When YSc2Al3N6 in P-3m1 is calculated with WC (remark: doubtful: it includes the strain energy of another functional's geometry), the formation energy per atom is -1.8 eV/atom.
When Tl$_2$InH$_3$F$_6$ in C2/m is calculated with PBEsol, the ε$_∞$ (isotropic average) is 2.602 and the long-wavelength refractive index n$_∞$ averaged over polarisation directions is 1.613.